First-principles data

PBEsol+DMFT gives Fe2Sb3 in R-3c (biaxial ε∥ = -1.5%, (0001) plane) a largest lasting moment of a d shell in the paramagnet of 0.383 μB, a largest instantaneous moment of a d shell of 1.726 μB and a mass enhancement of the quasiparticles of 1.474.

PBEsol+DMFT predicts that LaNiSn2 in Cmcm has a largest lasting moment of a d shell in the paramagnet of 0.057 μB, a largest instantaneous moment of a d shell of 0.953 μB and a mass enhancement of the quasiparticles of 1.125.

PBEsol+DMFT gives MnIr2Ga4 in R-3m a largest lasting moment of a d shell in the paramagnet of 3.112 μB and a largest instantaneous moment of a d shell of 3.341 μB.

PBEsol+DMFT gives Mn3AlTe6 in Pm (under an applied pressure of 3 GPa) a largest lasting moment of a d shell in the paramagnet of 3.496 μB and a largest instantaneous moment of a d shell of 3.656 μB.

PBEsol+DMFT gives BaSrMn4O8 in P-31m a largest lasting moment of a d shell in the paramagnet of 3.786 μB and a largest instantaneous moment of a d shell of 3.938 μB.

PBEsol+DMFT predicts that TmMn2Ge2 in I4/mmm (biaxial ε∥ = +3%, (110) plane) has a largest lasting moment of a d shell in the paramagnet of 2.384 μB and a largest instantaneous moment of a d shell of 2.892 μB.

PBEsol+DMFT predicts that V4InC2As in P-6m2 has a largest lasting moment of a d shell in the paramagnet of 0.203 μB, a largest instantaneous moment of a d shell of 1.813 μB and a mass enhancement of the quasiparticles of 1.226.

PBEsol+DMFT gives Rh5Co7 in P3m1 a largest lasting moment of a d shell in the paramagnet of 0.933 μB, a largest instantaneous moment of a d shell of 1.710 μB and a mass enhancement of the quasiparticles of 2.178.